compound	symmetry	system	theory	remark	result
TaN	#189	ε-phase, shear on the (01-10) plane in the [2-1-10] direction, all other stresses relaxed	DFT-PBEsol	-	τ_true(γ = 21%) 30.7 GPa; τ_true(γ = 24.5%) 33.2 GPa; τ_true(γ = 26.2%) 33.1 GPa; τ_true(γ = 28%) 29.3 GPa
CdTe	F-43m	in shear on (110) along [001], other stresses relaxed	RPBE	-	τ_true(γ = 1.4%) 0.25 GPa; τ_true(γ = 3.5%) 0.62 GPa; τ_true(γ = 7%) 1.23 GPa; τ_true(γ = 10.5%) 1.85 GPa; τ_true(γ = 14%) 2.46 GPa; τ_true(γ = 17.5%) 3.06 GPa
AlAs	#216	[11-2] shear on (111) at fixed hydrostatic p = 4 GPa, other σij relaxed, σ and ε taken with respect to the unsheared state at p	DFT (r2SCAN)	-	τ_true(γ = 1.4%) 0.50 GPa; τ_true(γ = 3.5%) 1.18 GPa; τ_true(γ = 7%) 2.18 GPa; τ_true(γ = 10.5%) 3.03 GPa; τ_true(γ = 14%) 3.73 GPa; τ_true(γ = 17.5%) 4.29 GPa
SiO2	#92	α-cristobalite, shear on (010) along [100], other stresses relaxed	DFT-PBEsol	past the first instability in r2SCAN	τ_true(γ = 54.2%) 15.3 GPa; τ_true(γ = 55.1%) 15.4 GPa; τ_true(γ = 56%) 15.5 GPa; τ_true(γ = 56.9%) 14.9 GPa; τ_true(γ = 57.8%) 11.2 GPa; τ_true(γ = 59.5%) 10.1 GPa
Ga2O3	#167	corundum lattice, sheared along [1-100] on the (0001) plane, remaining stresses kept at zero	DFT-PBEsol	-	τ_true(γ = 1.4%) 1.10 GPa; τ_true(γ = 3.5%) 2.68 GPa; τ_true(γ = 7%) 5.13 GPa; τ_true(γ = 10.5%) 7.16 GPa; τ_true(γ = 14%) 8.62 GPa; τ_true(γ = 17.5%) 9.36 GPa
BeSe	#216	pure shear stress on the (111) plane in the [11-2] direction	DFT (r2SCAN)	-	τ_true(γ = 21%) 6.80 GPa; τ_true(γ = 24.5%) 7.44 GPa; τ_true(γ = 28%) 7.98 GPa; τ_true(γ = 31.5%) 8.45 GPa; τ_true(γ = 35%) 8.87 GPa; τ_true(γ = 38.5%) 9.25 GPa
RuSi	#221	pure shear stress on the (123) plane in the [-1-11] direction	RPBE	past the first instability in r2SCAN	τ_true(γ = 17.5%) 16.5 GPa; τ_true(γ = 21%) 16.5 GPa; τ_true(γ = 24.5%) 16.0 GPa
PdSi	#62	MnP prototype, b < a < c setting, pure shear stress on (001) along [010], other strains free to relax	DFT-PBEsol	the structure may change to another form before the highest stress; past the first instability in r2SCAN	τ_true(γ = 31.5%) 7.03 GPa
ScN	#225	pure shear stress on the (110) plane in the [1-10] direction	RPBE	past the first instability in r2SCAN	τ_true(γ = 28%) 18.4 GPa; τ_true(γ = 31.5%) 18.0 GPa
VN	#225	pure shear stress on the (111) plane in the [11-2] direction	RPBE	in r2SCAN the structure is unstable, or nearly so, even before it's strained	τ_true(γ = 1.4%) 2.39 GPa; τ_true(γ = 3.5%) 5.89 GPa; τ_true(γ = 7%) 11.2 GPa; τ_true(γ = 10.5%) 14.7 GPa; τ_true(γ = 14%) 17.3 GPa; τ_true(γ = 17.5%) 20.8 GPa